First-principles data

S adatom on Ta(100) | RPBE (remark: the same calculation in r2SCAN+rVV10 missed its lab check on barriers) | minimum activation energy for surface diffusion by hopping 1.158 eV
a single N adatom on bare RuAl(110) | r2SCAN+rVV10 (remark: this method missed its lab check on barriers; the program warned about an electronic state; the slab's magnetism may be an artefact) | minimum activation energy for surface diffusion by hopping 1.282 eV
one Ge adatom on adsorbate-free wurtzite ZnO(10-10) | rev-vdW-DF2 (remark: the same calculation in r2SCAN+rVV10 missed its lab check on barriers; the adatom is metastable, as it's lower once it enters or rearranges the surface) | minimum activation energy for surface diffusion by hopping 0.160 eV | hopping barrier in the direction with the second-lowest diffusion barrier 1.442 eV
a single O adatom on W(100) | DFT (PBEsol) (remark: the same calculation in r2SCAN+rVV10 missed its lab check on barriers) | minimum activation energy for surface diffusion by hopping 0.704 eV | hopping barrier in the direction with the second-lowest diffusion barrier 0.715 eV